Simulation summary

formula & space group & theory & result \\
\hline
LaInMo$_2$O$_8$ & P$\bar{3}$m1 & r²SCAN+U & mean La Bader volume 19.8 Å3; mean In Bader volume 28.1 Å3; mean Mo Bader volume 11.4 Å3; mean O Bader volume 19.8 Å3 \\
Ba$_6$Te$_5$ & C2/m & r²SCAN+rVV10 & mean Ba Bader volume 34.1 Å3; mean Te Bader volume 56.8 Å3 \\
L10 TiGa & P4/mmm & r2SCAN & mean Ti Bader volume 11.9 Å3; mean Ga Bader volume 18.9 Å3 \\
GdTe$_3$ & Cmcm & r²SCAN+rVV10 & mean Gd Bader volume 18.3 Å3; mean Te Bader volume 34.3 Å3 \\
Y5AlBi2 & Pnma & r²SCAN+rVV10 & mean Y Bader volume 20.6 Å3; mean Al Bader volume 39.3 Å3; mean Bi Bader volume 43.6 Å3 \\
NaBaYCl$_6$ & P$\bar{3}$1c & r²SCAN+rVV10 & mean Na Bader volume 8.9 Å3; mean Ba Bader volume 28.2 Å3; mean Y Bader volume 13.9 Å3; mean Cl Bader volume 36.3 Å3 \\
V$_6$FeSi & Pm$\bar{3}$ & r2SCAN & mean V Bader volume 11.2 Å3; mean Fe Bader volume 16.0 Å3; mean Si Bader volume 17.5 Å3 \\
Cs4Sc3NpSe8 & R-3m & r²SCAN+rVV10 & mean Cs Bader volume 35.5 Å3; mean Sc Bader volume 11.3 Å3; mean Np Bader volume 21.6 Å3; mean Se Bader volume 35.4 Å3 \\
Cs2ZnCrS4 & Fddd & r²SCAN+rVV10 & mean Cs Bader volume 38.2 Å3; mean Zn Bader volume 13.0 Å3; mean Cr Bader volume 10.4 Å3; mean S Bader volume 33.8 Å3 \\
Sr2LaPtO6 & Fm-3m & r2SCAN & mean Sr Bader volume 18.8 Å3; mean La Bader volume 16.8 Å3; mean Pt Bader volume 11.2 Å3; mean O Bader volume 14.5 Å3 \\
Mg2InCr3S8 & R-3m & r2SCAN & mean Mg Bader volume 6.5 Å3; mean In Bader volume 14.6 Å3; mean Cr Bader volume 9.9 Å3; mean S Bader volume 27.4 Å3 \\
Hf$_2$Mn$_2$Al & P4/mbm & r2SCAN & mean Hf Bader volume 16.0 Å3; mean Mn Bader volume 18.8 Å3; mean Al Bader volume 17.4 Å3 \\
C$_{12}$H$_{11}$NO$_3$ & Pc & r²SCAN+rVV10 & mean C Bader volume 10.3 Å3; mean H Bader volume 5.7 Å3; mean O Bader volume 16.8 Å3; mean N Bader volume 13.4 Å3 \\
Pd$_5$InAl$_4$ & P4/mmm & r2SCAN & mean Pd Bader volume 21.1 Å3; mean In Bader volume 16.9 Å3; mean Al Bader volume 6.5 Å3 \\
Cu$_3$MgCr$_8$Se$_{16}$ & R3m & r2SCAN & mean Cu Bader volume 15.1 Å3; mean Mg Bader volume 6.6 Å3; mean Cr Bader volume 10.6 Å3; mean Se Bader volume 27.2 Å3 \\
NaPtIO$_6$ & P$\bar{3}$1c & r2SCAN & mean Na Bader volume 8.6 Å3; mean Pt Bader volume 12.8 Å3; mean I Bader volume 9.0 Å3; mean O Bader volume 14.6 Å3 \\
NaBa3Ir2O9 & P63/mmc & r2SCAN & mean Na Bader volume 6.9 Å3; mean Ba Bader volume 23.1 Å3; mean Ir Bader volume 10.6 Å3; mean O Bader volume 13.3 Å3 \\
NaMgF3 & Pm-3m & r2SCAN & mean Na Bader volume 9.5 Å3; mean Mg Bader volume 4.2 Å3; mean F Bader volume 15.0 Å3 \\
CaTeO$_3$ & Pnma & r2SCAN & mean Ca Bader volume 12.0 Å3; mean Te Bader volume 17.3 Å3; mean O Bader volume 15.4 Å3 \\
Sc$_2$CS & P6$_3$/mmc & r2SCAN & mean Sc Bader volume 9.8 Å3; mean C Bader volume 18.2 Å3; mean S Bader volume 23.6 Å3 \\
Sr3Ca5Mn8O23 & Pm & r²SCAN+U & mean Sr Bader volume 15.0 Å3; mean Ca Bader volume 11.3 Å3; mean Mn Bader volume 7.2 Å3; mean O Bader volume 11.9 Å3 \\
Nb$_4$Pd & C2/m & r2SCAN & mean Nb Bader volume 16.7 Å3; mean Pd Bader volume 19.4 Å3 \\
Y$_4$PdZn & F$\bar{4}$3m & r2SCAN & mean Y Bader volume 21.2 Å3; mean Pd Bader volume 34.4 Å3; mean Zn Bader volume 31.8 Å3 \\
HfTaW & Imma & r2SCAN & mean Hf Bader volume 15.4 Å3; mean Ta Bader volume 18.9 Å3; mean W Bader volume 22.5 Å3 \\
Ba$_2$ZrTe$_4$ & P2$_1$/m & r²SCAN+rVV10 & mean Ba Bader volume 29.8 Å3; mean Zr Bader volume 17.4 Å3; mean Te Bader volume 50.5 Å3 \\
Zr$_2$Pd$_2$Cu$_2$InGa & P$\bar{4}$m2 & r2SCAN & mean Zr Bader volume 13.7 Å3; mean Pd Bader volume 19.9 Å3; mean Cu Bader volume 15.1 Å3; mean In Bader volume 18.4 Å3; mean Ga Bader volume 15.3 Å3 \\
ZrNb2Mn9 & R-3m & r2SCAN & mean Zr Bader volume 15.5 Å3; mean Nb Bader volume 16.8 Å3; mean Mn Bader volume 14.5 Å3 \\
TiFeCoZn & Pmmm & r2SCAN & mean Ti Bader volume 9.7 Å3; mean Fe Bader volume 13.7 Å3; mean Co Bader volume 14.2 Å3; mean Zn Bader volume 13.2 Å3 \\
V$_6$MnFe & Pm$\bar{3}$ & r2SCAN & mean V Bader volume 11.7 Å3; mean Mn Bader volume 15.9 Å3; mean Fe Bader volume 16.4 Å3 \\
Ag$_2$HgSiSeS$_3$ & Cm & r2SCAN & mean Ag Bader volume 22.0 Å3; mean Hg Bader volume 25.3 Å3; mean Si Bader volume 6.7 Å3; mean Se Bader volume 30.1 Å3; mean S Bader volume 26.3 Å3 \\
Ca$_4$Pd$_2$Ag$_3$ & P$\bar{3}$m1 & r2SCAN & mean Ca Bader volume 14.5 Å3; mean Pd Bader volume 31.9 Å3; mean Ag Bader volume 27.9 Å3 \\
SrRhTeO$_6$ & P$\bar{3}$1c & r2SCAN & mean Sr Bader volume 17.7 Å3; mean Rh Bader volume 11.1 Å3; mean Te Bader volume 8.8 Å3; mean O Bader volume 14.9 Å3 \\